{"compound": "TiIrRhGa", "space_group": "F-43m", "method": "MS0", "volume [Å³/atom]": 14.1}
{"compound": "SnBePAs", "space_group": "I2_12_12_1", "method": "PET-OMAD-S (machine-learned potential)", "volume [Å³/atom]": 20.7}